{"formula": "BaBiPtO6", "sg": "P312", "xc": "r²SCAN", "mean phonon frequency [cm⁻¹]": 307, "Debye characteristic temperature from the first moment of the phonon spectrum [K]": 589, "width of the largest phonon bandgap [cm⁻¹]": 54, "E_ZPE [meV/atom]": 57.1, "specific heat at constant volume at 298 K [J/g·K]": 0.283}
{"formula": "LaYSe3", "sg": "Pnma", "case": "at 600 K", "xc": "r²SCAN+rVV10", "50% quantile of the κ_L-weighted phonon frequency distribution for a 100 nm grain size [cm⁻¹]": 59, "90% quantile of the κ_L-weighted phonon frequency distribution for a 100 nm grain size [cm⁻¹]": 133}
{"formula": "Sn2Sb2Se5", "sg": "P-3m1", "xc": "r²SCAN+rVV10", "vibrational Helmholtz energy A_vib at 50 K [meV/atom]": 17, "vibrational Helmholtz energy A_vib at 100 K [meV/atom]": 9, "vibrational Helmholtz energy A_vib at 200 K [meV/atom]": -21, "vibrational Helmholtz energy A_vib at 298 K [meV/atom]": -63, "vibrational Helmholtz energy A_vib at 600 K [meV/atom]": -237, "vibrational Helmholtz energy A_vib at 1000 K [meV/atom]": -528}
{"formula": "Ti2GeO6", "sg": "P42/mnm", "case": "holes", "xc": "r²SCAN + SOC", "Seebeck coefficient at 900 K and a carrier concentration of 1e+18 cm⁻³ [μV K⁻¹]": 710, "Seebeck coefficient at 900 K and a carrier concentration of 1e+19 cm⁻³ [μV K⁻¹]": 512, "Seebeck coefficient at 900 K and a carrier concentration of 1e+20 cm⁻³ [μV K⁻¹]": 315, "Seebeck coefficient at 900 K and a carrier concentration of 1e+21 cm⁻³ [μV K⁻¹]": 136}